First-principles data

According to TASK, interstitial O near the interface of monoclinic HfO2(001) on amorphous SiO2 (5.5 Å into the amorphous SiO2 from interface 1, bonded to 1 O at charge +2, bonded to 2 Si at charge -2) (remark: one site in one model; one charge is only metastable; includes a wider rearrangement of the stack; not converged with the cell's size; its depth differs with its charge; the same calculation in HSE06 missed its lab check) has a (-1/-2) charge transition level above the VBM of monoclinic HfO2 of -0.36 eV.